According to r2SCAN+rVV10//rev-vdW-DF2, Si2Cl6* dissociation to 2 SiCl3* on Si-terminated C54-phase TiSi2(111) with a CH3 coverage of 8.8 nm⁻² (cell cross-section 1.36 nm^2) (remark: the same calculation in rev-vdW-DF2 missed its lab check on clean surfaces' barriers; the surface itself rearranges; the layer rearranges into a higher form than its reference, and a lower one may exist; may include a further rebuilding of the surface; only an estimate, as no saddle converged) has a transition-state energy relative to the adsorbed reactant of 4.69 eV and an apparent activation energy relative to the gas-phase reactant of 4.24 eV.
According to RPBE//rev-vdW-DF2, the decomposition of surface-bound HCHO to surface-bound HCO and H on Ru(0001) with 5.9 coadsorbed C2H5 per nm² (cell cross-section 1.02 nm^2) (remark: the reactant is unbound in this method, so this means little) has a transition-state energy relative to the adsorbed reactant of 0.29 eV.
At the r2SCAN+rVV10//rev-vdW-DF2 level, breakdown of CH2CCHC* into CH2C* and CHC* on an Ir(111) surface carrying a preadsorbed N layer of 3.9 atoms per nm² (cell cross-section 1.03 nm^2) (remark: the same calculation in rev-vdW-DF2 missed its lab check on clean surfaces' barriers) shows a transition-state energy relative to the adsorbed reactant of 1.51 eV, a reverse activation barrier from the separately adsorbed products of 1.15 eV and a transition-state destabilisation relative to the clean surface, both energies referenced to the gas (positive = less stable) of 0.87 eV.
According to optB88-vdW//rev-vdW-DF2, the reaction cyclo[CH(SiCl2)CHCHCHCH]* → (Cp)* + SiCl2* on Si/Ti-terminated Ti5Si3(0001) (remark: the same calculation in rev-vdW-DF2 missed its lab check; the program warned about an electronic state; the saddle has no imaginary mode on a rigid slab; the barrier may be too low, as DFT didn't follow the whole path) has a transition-state energy relative to the adsorbed reactant of 0.11 eV.
At the RPBE//rev-vdW-DF2 level, CH3CH2CH2CH* dissociation to CH3CH2CH2C* + H* at the (100) surface of rhodium shows a transition-state energy relative to the adsorbed reactant of 0.08 eV.
At the r2SCAN+rVV10//rev-vdW-DF2 level, SiH2I2* → SiHI2* + H* over Si-terminated Mo3Si(110) in the presence of 3.7 PF3 per nm² (cell cross-section 1.35 nm^2) (remark: the same calculation in rev-vdW-DF2 missed its lab check on clean surfaces' barriers; the layer rearranges into a higher form than its reference, and a lower one may exist; the saddle is mainly another motion than the bond's breaking) shows a transition-state energy relative to the adsorbed reactant of 0.01 eV, an apparent activation energy relative to the gas-phase reactant of -0.96 eV and a transition-state destabilisation relative to the clean surface, both energies referenced to the gas (positive = less stable) of 0.86 eV.
At the RPBE//rev-vdW-DF2 level, the reaction SiCl3N(CH3)2* → SiCl2N(CH3)2* + Cl* on Si-terminated Mo5Si3(110) (remark: the saddle is mainly another motion than the bond's breaking; the reactant is unbound in this method, so this means little) shows a transition-state energy relative to the adsorbed reactant of 0.87 eV.
According to r2SCAN+rVV10//rev-vdW-DF2, WOF4* → WOF3* + F* on tetragonal WSi2(112), Si-terminated, 3.2 N(CH3)2 nm⁻² precoverage (cell cross-section 1.24 nm^2) (remark: the same calculation in rev-vdW-DF2 missed its lab check on clean surfaces' barriers; DFT didn't follow the whole path) has a transition-state energy relative to the adsorbed reactant of 0.65 eV.
According to RPBE//rev-vdW-DF2, SiI2N(C(CH3)(NCH(CH3)2))(CH(CH3)2)* → SiIN(C(CH3)(NCH(CH3)2))(CH(CH3)2)* + I* on Ni/Si-terminated NiSi(010) (axes b < a < c) (remark: may include a sideways shift of the top layer, which this method favours) has a transition-state energy relative to the adsorbed reactant of 0.03 eV.
According to r2SCAN+rVV10//rev-vdW-DF2, SiH3CH3* → SiH2CH3* + H* over Si-terminated NiSi2(111) in the presence of 5.2 CH2CHCH2 per nm² (cell cross-section 1.15 nm^2) (remark: the same calculation in rev-vdW-DF2 missed its lab check on clean surfaces' barriers; the surface itself rearranges; the layer has a lower arrangement that the search missed; the search may have missed a lower arrangement of the layer) has a transition-state energy relative to the adsorbed reactant of 1.15 eV and a reverse activation barrier from the separately adsorbed products of 1.88 eV.
According to r2SCAN+rVV10//rev-vdW-DF2, cleavage of one Al–CH3CH(CH2)CH3 bond in adsorbed Al(CH3CH(CH2)CH3)3 to give Al(CH3CH(CH2)CH3)2* + CH3CH(CH2)CH3* on the mixed-terminated (Al/Sc) Al3Sc(111) slab precovered by 6.9 Cl atoms per nm² (cell cross-section 2.03 nm^2) (remark: the same calculation in rev-vdW-DF2 missed its lab check on clean surfaces' barriers; the layer rearranges into a higher form than its reference, and a lower one may exist) has a transition-state energy relative to the adsorbed reactant of 0.90 eV.
According to rev-vdW-DF2, the reaction Al(CH3CH(CH2)CH3)(EtCp)* → Al(EtCp)* + CH3CH(CH2)CH3* on Al-terminated RuAl(100) (remark: this method missed its lab check) has a transition-state energy relative to the adsorbed reactant of 0.83 eV.